DFT results

Sr$_2$Cu$_3$Ge (Fmmm, no. 69) by r²SCAN → color coordinate L* 83, CIELAB a* -1, colour coordinate b* 8, chroma in the CIE L*a*b* colour space 8
Y$_2$Sc$_2$Si$_2$O (I4/mmm, no. 139) by r²SCAN → color coordinate L* 74, CIELAB a* -5, colour coordinate b* 8, chroma in the CIE L*a*b* colour space 10
CuInGa$_2$ (Cmcm, no. 63) by r²SCAN → color coordinate L* 93, CIELAB a* 0.00, colour coordinate b* 1, chroma in the CIE L*a*b* colour space 1
Sr$_4$InGe$_3$ (Pmm2, no. 25) by r²SCAN → color coordinate L* 71, CIELAB a* -4, colour coordinate b* -4, chroma in the CIE L*a*b* colour space 5
SrPdZn (P6$_3$/mmc, no. 194) by r²SCAN → color coordinate L* 81, CIELAB a* -5, colour coordinate b* 5, chroma in the CIE L*a*b* colour space 7
Y$_6$Ru$_2$Ga (Immm, no. 71) by r²SCAN → color coordinate L* 79, CIELAB a* 0.00, colour coordinate b* -1, chroma in the CIE L*a*b* colour space 1
Ca$_2$Pt$_5$Si$_2$ (P4/mmm, no. 123) by r²SCAN → color coordinate L* 85, CIELAB a* -2, colour coordinate b* 5, chroma in the CIE L*a*b* colour space 5
Sr$_3$Rh$_4$Pb$_{13}$ (Pm-3n, no. 223) by r²SCAN → color coordinate L* 81, CIELAB a* 1, colour coordinate b* 3, chroma in the CIE L*a*b* colour space 4